(21-31) Ta4Nb4Ru surface (R3) by r²SCAN+rVV10 -> surface energy γ 3.1 J/m2
Ta2Cr2C3 (C2/m), (001) surface, no spin by GGA-PBEsol -> surface energy γ 2.6 J/m2
Mg2Ge3O8 (C2/m), (100) surface by r²SCAN -> surface energy γ 0.9 J/m2
(40-1) Bi4Te3S3 surface (Cm) by r²SCAN+rVV10 -> surface energy γ 0.3 J/m2
Ca2Ge (Pnma), (100) surface by r²SCAN -> surface energy γ 0.7 J/m2
(01-12) Y5Hf3N8 surface (R-3m) by r²SCAN -> surface energy γ 1.4 J/m2
(111) FeSi-type MnSi surface by r²SCAN+rVV10 -> surface energy γ 2.4 J/m2
(111) AuCu3-type USn3 surface by r²SCAN -> surface energy γ 0.6 J/m2
(12-32) Y3InO6 surface (R-3) by r²SCAN -> surface energy γ 1.5 J/m2
(103) SrY2O2 surface (I4/mmm) by r²SCAN+rVV10 -> surface energy γ 0.7 J/m2
CaHgCd2Se4 (I-42m), (001) surface by r²SCAN+rVV10 (remark: perhaps lowered by a distortion) -> surface energy γ 0.4 J/m2
(001) SbAsSe3 surface (Pnma) by r²SCAN+rVV10 -> surface energy γ 0.2 J/m2
(112) RuIr3 surface (I4/mmm) by r²SCAN -> surface energy γ 2.6 J/m2
KCuSe (P63/mmc), (11-22) surface by r²SCAN+rVV10 -> surface energy γ 0.5 J/m2
Fe4AlGe (F-43m), (110) surface by r²SCAN -> surface energy γ 1.1 J/m2
Cu2GeTeS2 (Imm2), (112) surface by r²SCAN+rVV10 (remark: may be polar) -> surface energy γ 0.6 J/m2
(21-30) RbSnP surface (P6_3mc) by r²SCAN+rVV10 -> surface energy γ 0.6 J/m2
(010) LuOs2Al10 surface (Cmcm) by r²SCAN -> surface energy γ 1.6 J/m2
(21-30) Li5Ni3N3 surface (P-62m), spin-paired calculation by r²SCAN -> surface energy γ 0.6 J/m2
(010) SbP2O7 surface (P2_1/c) by r²SCAN -> surface energy γ 0.7 J/m2
(101) tapiolite FeTa2O6 surface by r²SCAN -> surface energy γ 1.2 J/m2
(112) ZnAlSbTe surface (Pmm2) by r²SCAN+rVV10 -> surface energy γ 0.6 J/m2
(210) schafarzikite-type NiSb2O4 surface by r²SCAN+U+rVV10 -> surface energy γ 0.7 J/m2
(331) C15 ZrFe2 surface (Fd-3m) by r²SCAN -> surface energy γ 2.5 J/m2